DFT results

compound, space group, case, functional, remark, result
an extra Co atom in hydrogenated amorphous carbon (a-C:H) with 36% H, -, "charge -1, mean over cells' lowest sites", r2SCAN, this method missed its lab check; the glass is a bond-switching model; charge or spin leaves the guest in some cells, distance from Co to its nearest atom 1.74 Å
Zn2SnO4 (P4122) with Ge on 12.5% of the Zn sites (3.1×10²¹ cm⁻³), -, "periodic array of neutral dopants, site beside 4 O, at the undoped r2SCAN lattice, site symmetry 2, no spin-orbit coupling", LAK on r2SCAN geometries, "not checked against measurements; another form is close in energy, and other methods may prefer it; one dopant per cell can't show mixed charge states", number of free carriers per dopant in the host's bands 0.00
"Ge-doped InSb (F-43m, 4.5×10²⁰ cm⁻³, 3.12% of Sb sites substituted)", -, "neutral dopant repeated periodically, cell clamped at the dopant-free r2SCAN+rVV10 lattice, SO coupling ignored", TASK on r2SCAN geometries, the same calculation in HSE06 missed its lab check, calculated change in the band gap (undoped host with as many holes in jellium) 0.004 eV; rise of the absorption edge (undoped host with as many holes in jellium) 0.410 eV; optical effective mass (undoped host with as many holes in jellium) 0.364 m_e; unscreened plasma energy (undoped host with as many holes in jellium) 1.31 eV
the reaction CO2* → CO* + O* on Rh(211) precovered with 9.4 CO per nm², -, 1.07 nm² cell, harmonic transition-state theory on optB88-vdW//rev-vdW-DF2, the same calculation in rev-vdW-DF2 missed its lab check on clean surfaces' barriers, "log10 of the forward rate constant in s⁻¹ (200 °C) -3.3; log10 of the forward rate constant in s⁻¹ (300 °C) -0.8; log10 of the forward rate constant in s⁻¹ (400 °C) 0.9; log10 of the backward rate constant in s⁻¹ (300 °C, per site at unit coverages) 5.2; log10 of the reaction probability per collision from the gas (300 °C, if the layer doesn't block it) -13.3"
"scandium and tungsten co-doped HfO2, antipolar orthorhombic phase (Pbca), at 12.5% and 6.25% of cation sites, respectively", -, "fully relaxed, single Hf26Sc4W2O64 SQS", HSE06 on r2SCAN+rVV10 geometries, not checked against measurements, highest filled level relative to the polar Pca21 phase's (aligned at the anions) -0.10 eV; lowest empty level relative to the polar Pca21 phase's (aligned at the anions) -0.11 eV
gas-phase formation of Ti(OH)3Br and HBr from Ti(OH)2Br2 and H2O by protonolysis, -, -, transition-state theory with Eckart tunneling on r2SCAN-D4//ωB97X-D3(BJ), the same calculation in ωB97M-V missed its lab check on rates, "log10 of the rate constant in cm³ molecule⁻¹ s⁻¹ (100 °C, high-pressure limit) -15.3; log10 of the rate constant in cm³ molecule⁻¹ s⁻¹ (200 °C, high-pressure limit) -14.9; log10 of the rate constant in cm³ molecule⁻¹ s⁻¹ (300 °C, high-pressure limit) -14.7; log10 of the rate constant in cm³ molecule⁻¹ s⁻¹ (400 °C, high-pressure limit) -14.4"
lone H ad-atom on Mo(100), -, -, RPBE, the same calculation in r2SCAN+rVV10 missed its lab check on barriers; the search for paths was incomplete; a saddle lies slightly off the traced path, hopping diffusion barrier in the easiest direction 0.132 eV
"Si(111), with one F on each top Si atom", -, "C atom (bonded to H and 2 C; one of 3 alike) of intact adsorbed pyridine, coverage 0.87 per nm²", HSE06 ΔSCF on r2SCAN+rVV10 geometries, "not checked against measurements; an idealized termination; less sure, as electrons probably drifted into a level that the hole pulls down", "core-level C 1s binding-energy shift (relative to C bonded to H and 2 C in gaseous pyridine, a mean over 3 such atoms) 1.17 eV"
amorphous In-Ga-Zn oxide (In:Ga:Zn = 3:2:1), -, "Zn atom (neighbours O at 1.85, 1.92 and 1.94 Å; nearest metal Ga at 2.90 Å; 2.46 Å from the defect) at an O vacancy (charge +2; the missing O was bonded to 3 In and 1 Zn; nearest metals In at 2.3 Å, In at 2.3 Å, Zn at 2.5 Å, In at 2.5 Å and Ga at 3.4 Å)", HSE06 ΔSCF on r2SCAN geometries, "not checked against measurements; a learned potential made the glass; includes a lasting rearrangement of the glass; without the cell's charged background, about 0.2 eV higher per unit of positive charge", core-level Zn 2p binding-energy shift (relative to its element's mean in the defect-free film) 0.78 eV
reaction Al(C2H5)(Cp)* → Al(Cp)* + C2H5* on Al/Cu-terminated θ-CuAl2(101), -, -, harmonic transition-state theory on rev-vdW-DF2, this method missed its lab check on barriers, "log10 of the forward rate constant in s⁻¹ (200 °C) 6.4; log10 of the forward rate constant in s⁻¹ (300 °C) 7.5; log10 of the forward rate constant in s⁻¹ (400 °C) 8.2; log10 of the backward rate constant in s⁻¹ (300 °C, per site at unit coverages) 5.8"
amorphous InGaZnO4 (cooled at 3 K/ps), -, "Ga atom (bonded to 4 O at 1.82 to 1.95 Å), defect-free, quenched sample 6", r2SCAN, such values missed their lab check; a learned potential made the glass, quadrupole coupling C_Q of ⁷¹Ga 24.7 MHz; field-gradient asymmetry η 0.34
CCHCHCC adsorbed on Si-terminated Mo5Si3(110), -, -, rev-vdW-DF2, this method missed its lab check, formation energy (against CH4(g) and H2(g)) 6.69 eV
a regular Si-O bond near the interface of SiO2 on relaxed Si0.25Ge0.75(001), -, "0.4 Å into the Si0.25Ge0.75 from interface 1, total charge 0, reaction: Si-O + H2 → Si-H + H-O", HISS, one path at one site in one model; the products have a lower arrangement; not checked against measurements, reverse barrier 1.03 eV; reaction energy (final less initial state) 1.32 eV
AlAs, "F-43m, cubic", "interstitial Cu at the Al core of the 30° Shockley partial, Burgers vector 1/6⟨112⟩, line along ⟨110⟩, glide plane (111), core structure: glide set, with its core atoms paired along the line, one defect per 16.1 Å of line", HSE06 on r2SCAN geometries, not checked against measurements, "most stable charge state (at the core, Fermi level at mid-gap) 1 e; most stable charge state (in the bulk, Fermi level at mid-gap) 1 e"
near-interfacial C-site Si in the SiO2/4H-SiC(1-100) system, -, "4H-SiC side of interface 2, depth 1.0 Å, site with 4 Si neighbors", r2SCAN, one site in one model; its rebonding leaves an atom further out short of a bond; the same calculation in HSE06 missed its lab check, effective correlation energy U (charge +1) 0.66 eV
diffusion of the pair of substitutional Al and a vacancy on Si sites along the (011) twin boundary in MnP-type NiSi, -, -, PBEsol, not checked against measurements, "migration barrier (along [100]) 1.35 eV; migration barrier (along [01-1]) 1.35 eV; migration barrier in the easiest direction minus the bulk's -0.18 eV; migration barrier in the easiest direction minus the bulk's, plus the segregation energy -0.49 eV"